Simulation summary

DFT (r2SCAN) run on Ag2AlSn (space group P4/mmm) finished: Sn 5p orbital occupancy per atom = 2.7, band center ε_5p − EF of occupied Sn states = -3.66 eV
r2SCAN+U run on AuIn2PuO8 (space group C2/m) finished: Pu 6d orbital occupancy per atom = 1.6, Pu 6d-band center vs. VBM (occupied states) = -4.29 eV, Pu 5f orbital occupancy per atom = 4.7, Pu 5f-band center vs. VBM (occupied states) = -2.66 eV, O 2p orbital occupancy per atom = 4.7, O 2p-band center vs. VBM (occupied states) = -2.87 eV
r2SCAN+rVV10 run on C14H9O10S2Yb (space group P-1, #2) finished: Yb 5d orbital occupancy per atom = 1.2, Yb 5d-band center vs. VBM (occupied states) = -3.93 eV, Yb 4f orbital occupancy per atom = 13, Yb 4f-band center vs. VBM (occupied states) = -1.37 eV, H 1s orbital occupancy per atom = 0.6, H 1s-band center vs. VBM (occupied states) = -5.60 eV
DFT (r2SCAN) run on O9Si3Tl2Zr (space group P6_3/m, #176) finished: Tl 6s orbital occupancy per atom = 1.9, Tl 6s-band center vs. VBM (occupied states) = -2.64 eV, Tl 6p orbital occupancy per atom = 0.5, Tl 6p-band center vs. VBM (occupied states) = -2.79 eV, Zr 4d orbital occupancy per atom = 1.7, Zr 4d-band center vs. VBM (occupied states) = -3.49 eV
DFT (r2SCAN) run on Cu3Li2O8Sb (space group R-3, #148) finished: Cu 3d orbital occupancy per atom = 9.0, Cu 3d-band center vs. VBM (occupied states) = -3.03 eV, Sb 5s orbital occupancy per atom = 0.7, Sb 5s-band center vs. VBM (occupied states) = -8.04 eV, Sb 5p orbital occupancy per atom = 1.1, Sb 5p-band center vs. VBM (occupied states) = -4.84 eV
DFT (r2SCAN) run on B3V (space group C2/m, #12) finished: V 3d orbital occupancy per atom = 3.9, band center ε_3d − EF of occupied V states = -3.10 eV, B 2p orbital occupancy per atom = 2.4, band center ε_2p − EF of occupied B states = -5.46 eV
DFT (r2SCAN) run on AgCa6Ni2 (space group Immm, #71) finished: Ni 3d orbital occupancy per atom = 9.2, band center ε_3d − EF of occupied Ni states = -1.47 eV, Ag 4d orbital occupancy per atom = 9.9, band center ε_4d − EF of occupied Ag states = -4.77 eV
DFT (r2SCAN) run on Dy2Re3Si5 (space group P4/mnc, #128) finished: Dy 5d orbital occupancy per atom = 2.3, band center ε_5d − EF of occupied Dy states = -3.08 eV, Re 5d orbital occupancy per atom = 6.3, band center ε_5d − EF of occupied Re states = -2.85 eV, Si 3p orbital occupancy per atom = 2.7, band center ε_3p − EF of occupied Si states = -4.13 eV
DFT (r2SCAN) run on CaLaNiPd (space group Amm2) finished: La 5d orbital occupancy per atom = 2.3, band center ε_5d − EF of occupied La states = -2.09 eV, La 4f orbital occupancy per atom = 0.2, band center ε_4f − EF of occupied La states = -1.66 eV, Ni 3d orbital occupancy per atom = 8.9, band center ε_3d − EF of occupied Ni states = -1.54 eV
r2SCAN+rVV10 run on KNdTe4 (space group P4/nbm) finished: K 3p orbital occupancy per atom = 6.0, K 3p-band center vs. VBM (occupied states) = -14.58 eV, Nd 5d orbital occupancy per atom = 2.0, Te 5s orbital occupancy per atom = 1.8, Te 5s-band center vs. VBM (occupied states) = -11.34 eV, Te 5p orbital occupancy per atom = 4.4
DFT (r2SCAN) run on Ag2WTe4O12 (space group C2/c) finished: Te 5p orbital occupancy per atom = 1.9, Te 5p-band center vs. VBM (occupied states) = -4.76 eV, O 2p orbital occupancy per atom = 5.0, O 2p-band center vs. VBM (occupied states) = -3.31 eV
DFT (r2SCAN) run on CuNaS2SeTi (space group Cmcm, #63) finished: Cu 3d orbital occupancy per atom = 9.6, band center ε_3d − EF of occupied Cu states = -3.18 eV, Ti 3d orbital occupancy per atom = 2.7, band center ε_3d − EF of occupied Ti states = -3.40 eV, Se 4p orbital occupancy per atom = 4.8, band center ε_4p − EF of occupied Se states = -3.61 eV
DFT (r2SCAN) run on B5Ir3Ta2 (space group Imm2, #44) finished: Ta 5d orbital occupancy per atom = 3.9, band center ε_5d − EF of occupied Ta states = -3.67 eV, Ir 5d orbital occupancy per atom = 7.8, band center ε_5d − EF of occupied Ir states = -4.02 eV, B 2p orbital occupancy per atom = 2.5, band center ε_2p − EF of occupied B states = -4.84 eV
DFT (r2SCAN) run on F7K3N2O6Sb2 (space group C2/m, #12) finished: N 2p orbital occupancy per atom = 1.8, N 2p-band center vs. VBM (occupied states) = -7.57 eV, O 2p orbital occupancy per atom = 4.5, O 2p-band center vs. VBM (occupied states) = -2.96 eV, F 2p orbital occupancy per atom = 5.6, F 2p-band center vs. VBM (occupied states) = -3.56 eV
DFT (r2SCAN) run on GaO4P (space group P2_1, #4) finished: Ga 4s orbital occupancy per atom = 0.5, Ga 4s-band center vs. VBM (occupied states) = -7.32 eV, Ga 4p orbital occupancy per atom = 0.8, Ga 4p-band center vs. VBM (occupied states) = -4.39 eV, P 3p orbital occupancy per atom = 1.0, P 3p-band center vs. VBM (occupied states) = -4.74 eV
r2SCAN+rVV10 run on BaIr2Si2Sr (space group P4mm, #99) finished: Ba 5p orbital occupancy per atom = 6.0, band center ε_5p − EF of occupied Ba states = -13.88 eV, Ir 5d orbital occupancy per atom = 8.2, band center ε_5d − EF of occupied Ir states = -3.47 eV, Si 3p orbital occupancy per atom = 3.1, band center ε_3p − EF of occupied Si states = -3.50 eV
r2SCAN+rVV10 run on Bi2S6SnSr (space group R3, #146) finished: Bi 6s orbital occupancy per atom = 2.0, Bi 6s-band center vs. VBM (occupied states) = -10.05 eV, Bi 6p orbital occupancy per atom = 2.1, Sn 5s orbital occupancy per atom = 1.2, Sn 5s-band center vs. VBM (occupied states) = -8.18 eV, Sn 5p orbital occupancy per atom = 1.9
DFT (r2SCAN) run on AgAuCuZn (space group I-4m2, #119) finished: Cu 3d orbital occupancy per atom = 9.8, band center ε_3d − EF of occupied Cu states = -2.64 eV, Ag 4d orbital occupancy per atom = 9.9, band center ε_4d − EF of occupied Ag states = -5.26 eV, Au 5d orbital occupancy per atom = 9.8, band center ε_5d − EF of occupied Au states = -5.05 eV
DFT (r2SCAN) run on Ag2F7ScZn (space group Imm2, #44) finished: F 2p orbital occupancy per atom = 5.7, F 2p-band center vs. VBM (occupied states) = -4.05 eV
DFT (r2SCAN) run on CeInPt4 (space group F-43m, #216) finished: Ce 5d orbital occupancy per atom = 2.4, band center ε_5d − EF of occupied Ce states = -3.63 eV, Ce 4f orbital occupancy per atom = 1.1, band center ε_4f − EF of occupied Ce states = -0.86 eV, Pt 5d orbital occupancy per atom = 8.9, band center ε_5d − EF of occupied Pt states = -3.58 eV
r2SCAN+rVV10 run on CaInLa2O (space group P4/mmm, #123) finished: La 5d orbital occupancy per atom = 2.1, band center ε_5d − EF of occupied La states = -2.04 eV, La 4f orbital occupancy per atom = 0.1, band center ε_4f − EF of occupied La states = -2.63 eV, In 5s orbital occupancy per atom = 1.2, band center ε_5s − EF of occupied In states = -5.45 eV
DFT (r2SCAN) run on O3RaTi (space group Pm-3m, #221) finished: Ti 3d orbital occupancy per atom = 2.0, Ti 3d-band center vs. VBM (occupied states) = -2.79 eV, O 2p orbital occupancy per atom = 5.1, O 2p-band center vs. VBM (occupied states) = -1.91 eV
DFT (r2SCAN) run on L12 NbRh3 finished: Nb 4d orbital occupancy per atom = 4.0, band center ε_4d − EF of occupied Nb states = -3.27 eV, Rh 4d orbital occupancy per atom = 8.2, band center ε_4d − EF of occupied Rh states = -3.06 eV
DFT (r2SCAN) run on Ca3PdZn8 (space group R-3m) finished: Pd 4d orbital occupancy per atom = 9.6, band center ε_4d − EF of occupied Pd states = -3.22 eV, Zn 3d orbital occupancy per atom = 10, band center ε_3d − EF of occupied Zn states = -7.47 eV
DFT (r2SCAN) run on Zn2InRuO6 (space group C2/c) finished: Ru 4d orbital occupancy per atom = 5.5, Ru 4d-band center vs. VBM (occupied states) = -4.13 eV, O 2p orbital occupancy per atom = 5.0, O 2p-band center vs. VBM (occupied states) = -3.33 eV
DFT (r2SCAN) run on BaBiIO6 (space group P312, #149) finished: I 5p orbital occupancy per atom = 1.4, I 5p-band center vs. VBM (occupied states) = -6.27 eV, O 2p orbital occupancy per atom = 5.0, O 2p-band center vs. VBM (occupied states) = -2.61 eV
DFT (r2SCAN) run on Rh5SnGe (space group P4/mmm) finished: Rh 4d orbital occupancy per atom = 8.3, band center ε_4d − EF of occupied Rh states = -2.52 eV, Sn 5s orbital occupancy per atom = 1.3, band center ε_5s − EF of occupied Sn states = -8.55 eV, Sn 5p orbital occupancy per atom = 2.5, band center ε_5p − EF of occupied Sn states = -4.31 eV
r2SCAN+rVV10 run on As3AuLa8Te4 (space group R-3m, #166) finished: La 5d orbital occupancy per atom = 2.1, La 4f orbital occupancy per atom = 0.2, band center ε_4f − EF of occupied La states = -2.29 eV, Au 5d orbital occupancy per atom = 9.5, band center ε_5d − EF of occupied Au states = -5.08 eV, As 4s orbital occupancy per atom = 1.5
DFT (r2SCAN) run on Ga4Pt13Y6 (space group Im-3m, #229) finished: Ga 4p orbital occupancy per atom = 2.3, band center ε_4p − EF of occupied Ga states = -4.15 eV
DFT (r2SCAN) run on CsInO8S2 (space group P-3, #147) finished: Cs 5p orbital occupancy per atom = 6.0, Cs 5p-band center vs. VBM (occupied states) = -5.24 eV, In 5s orbital occupancy per atom = 0.5, In 5s-band center vs. VBM (occupied states) = -7.19 eV, In 5p orbital occupancy per atom = 0.8, In 5p-band center vs. VBM (occupied states) = -5.87 eV
DFT (r2SCAN) run on ScAgGaSn (space group Pmmm) finished: Ga 4p orbital occupancy per atom = 2.3, band center ε_4p − EF of occupied Ga states = -3.29 eV, Sn 5s orbital occupancy per atom = 1.4, band center ε_5s − EF of occupied Sn states = -7.72 eV, Sn 5p orbital occupancy per atom = 2.8, band center ε_5p − EF of occupied Sn states = -3.40 eV
DFT (r2SCAN) run on GaNi2Y2 (space group C2/c, #15) finished: Ga 4p orbital occupancy per atom = 2.6, band center ε_4p − EF of occupied Ga states = -2.56 eV